Computed values

compound; space group; case; theory; remark; result
zinc-blende InP; F-43m; +1.8% shear strain between [001] and [110]; GFN1-xTB (tight binding); -; "energy relative to the unstrained cell 0.900 meV/atom; shear stress 0.606 GPa"
monoclinic Br2ClSc; C2/m, No. 12; -; rVV10; -; computed band gap 2.60 eV
CaO3; Aea2; -; r2SCAN; -; "lowest optical phonon at the zone centre (negative if imaginary) 91.90 cm⁻¹; mean electronic relative permittivity 3.008; long-wavelength refractive index (mean over directions) 1.734"
tetragonal trilithium phosphate; I-42m, No. 121; -; PBEsol; doubtful; hole mass (harmonic mean over directions) 7.438 m_e
TiTa2Nb3N6; P3m1; -; PBEsol; -; volume 10.5 Å³ per atom
AlB3As4; R3m; at 10 GPa; PBEsol; -; lowest optical phonon at the zone centre (negative if imaginary) 53.89 cm⁻¹
Sr2Ca; R-3m; -; PBEsol; -; volume 48.0 Å³ per atom
SrB2ZrS3O3; P1; -; MACE-MPA-0 (machine-learned potential); -; energy of formation -2.04 eV per atom